Simulation summary

We ran DFT-PBEsol on Cu2ScAlO4 (copper scandium aluminum oxide) (C2/m, monoclinic) (-1% uniaxial strain along [010]) and found that its m_e* is 0.68 m_e.
We ran DFT-PBEsol on an ultrathin sheet of GeSc2Te4 (+2.4% uniaxial strain along a shortest lattice vector) (remark: doubtful) and found that its m_e* is 0.38 m_e.
We ran DFT (LDA) on Ag2GeS3 (Cc, monoclinic) (remark: doubtful: the gap is so narrow that the bands may be inverted) and found that its m_e* is 0.08 m_e.
When Cu2GaAlO4 (copper gallium aluminum oxide) (P-3m1, trigonal) is calculated with DFT (r2SCAN), the m_e* is 0.56 m_e.
We ran PBE+D3(BJ) on ZrHfS2Se2 (P3m1, trigonal) and found that its m_e* is 0.50 m_e.
When SnGeSi2O8 (C2) is calculated with revPBE, the m_e* is 0.66 m_e.
When an ultrathin sheet of W2MoS6 (tungsten molybdenum sulfide) (-0.5% biaxial strain in its plane) is calculated with DFT-PBE, the m_e* is 0.41 m_e.
When W3MoO12 (Pmm2) (+0.8% uniaxial strain along [010]) is calculated with DFT-PBE (remark: doubtful), the m_e* is 0.24 m_e.
When TiGeO4 (R-3m, rhombohedral) is calculated with DFT-PBEsol (remark: doubtful), the m_e* is 3.05 m_e.
We ran PBEsol+U on chalcopyrite ZnSiAs2 (I-42d) (-3% biaxial strain in the (100) plane, other dimensions held) and found that its m_e* is 0.33 m_e.
When PbAl2ZrO6 (P4/mmm) is calculated with DFT-PBEsol, the m_e* is 0.68 m_e.
When ordered SnS0.5Te0.5 (Pm, monoclinic) is calculated with DFT (r2SCAN), the m_e* is 0.19 m_e.
When Bi2Sn2O7 (bismuth tin oxide) (Fd-3m, cubic) (on the lattice of Bi2Ru2O7) is calculated with DFT (LDA), the m_e* is 0.38 m_e.
When ZnMgSi2O6 (R3, rhombohedral) is calculated with DFT-PBEsol, the m_e* is 0.36 m_e.
When AgAuY2O4 (silver gold yttrium oxide) (P-6m2, hexagonal) is calculated with revPBE, the m_e* is 0.74 m_e.
When a sheet of BiSbSeTe2 (+1.6% uniaxial strain in its plane, at right angles to a shortest lattice vector) is calculated with DFT-PBEsol, the m_e* is 0.09 m_e.
When LuYTa2O8 (lutetium yttrium tantalum oxide) (C2, monoclinic) is calculated with DFT (LDA), the m_e* is 1.40 m_e.
We ran GLLB-SC on AlPO4 (I-4, tetragonal) (-2.25% biaxial strain in the (001) plane) and found that its m_e* is 0.60 m_e.
When Ba2ZrPbO6 (P4/mmm) (-1.5% uniaxial strain along [001]) is calculated with DFT-PBEsol, the m_e* is 0.22 m_e.
We ran DFT-PBE on cubic PbCsCl3 (Pm-3m, cubic) (at 2 GPa) and found that its m_e* is 0.26 m_e.
We ran DFT-PBE on an ultrathin sheet of SiPS3 (remark: doubtful) and found that its m_e* is 1.21 m_e.
When Sr3MgNb2O9 (P-3m1) is calculated with DFT-PBE, the m_e* is 0.70 m_e.
When Pb2SnTiS6 (Amm2) is calculated with DFT-PBEsol, the m_e* is 1.13 m_e.
When GaAlO3 (gallium aluminum oxide) (P21, monoclinic) (+1.5% uniaxial strain along [100]) is calculated with GLLB-SC, the m_e* is 0.47 m_e.
We ran DFT (LDA) on ordered Cd0.5Zn0.5Te (P3m1, trigonal) and found that its m_e* is 0.07 m_e.
We ran DFT-PBEsol on spinel Al2ZnS4 and found that its m_e* is 0.42 m_e.
When Ga7YP8 (gallium yttrium phosphide) (P3m1, trigonal) is calculated with DFT-PBE (remark: doubtful), the m_e* is 0.73 m_e.
We ran DFT (r2SCAN) on Mg3Zn3In4N8 (magnesium zinc indium nitride) (C2, monoclinic) and found that its m_e* is 0.06 m_e.
When ScZnAlO4 (scandium zinc aluminum oxide) (R3m, rhombohedral) (-3.6% biaxial strain in the (0001) plane) is calculated with DFT-PBEsol, the m_e* is 0.43 m_e.
When TaPbSbO6 (F-43m, cubic) is calculated with DFT-PBE, the m_e* is 0.34 m_e.
When trirutile Al2TeO6 is calculated with DFT-PBE, the m_e* is 0.38 m_e.
When ordered Ge0.25Si0.75C (P3m1, trigonal) (+1.5% uniaxial strain along [0001], other dimensions held) is calculated with WC, the m_e* is 0.35 m_e.